* Ca2NiWO6 (calcium nickel tungsten oxide) [P2_1/c]: DFT (r2SCAN) total magnetic moment per atom 0.0 Bohr magnetons per atom
* LaPt2Ga5 intermetallic [Immm]: DFT (r2SCAN) B_0 106 GPa
* Li2Si2O5 [Ccc2]: diffusion Monte Carlo on cohesion (with LDA's fixed nodes, against r²SCAN+rVV10) diffusion Monte Carlo correction to the cohesive energy -0.04 eV per atom
* Mn5Ge3 (manganese germanide) [P6_3/mcm], (10-12) surface: DFT (r2SCAN) γ_surf 1.1 J m-2
* rock-salt SrS [Fm-3m]: the relaxation of a second structure type (r²SCAN+rVV10) change in DFT band gap on going to the zinc-blende structure 0.52 eV, ΔV/V_initial (initial phase → zinc blende) 33.9 %
* Y3Ni6In2 intermetallic [Im-3m]: DFT (r2SCAN) volume 17 Å^3/atom
* gamma-Na2BeF4 [Pnma]: DFT (r2SCAN) E_f -3.3 eV per atom
* chalcopyrite InLiSe2: derived from G₀W₀@HSE06 ΔE_g (G₀W₀ − HSE06) 0.72 eV